DFT results

Formula; Functional; Lowest optical phonon at the zone centre (negative if imaginary) [cm⁻¹]; Mean electronic relative permittivity; Long-wavelength refractive index (mean over directions); Birefringence (extraordinary less ordinary index); measured
hexagonal lanthanum sesquioxide; DFT (PBE); 97.66; 4.757; 2.181; -0.029; electronic permittivity = 4 (refractive index squared), refractive index = 2.03 (at 589 nm)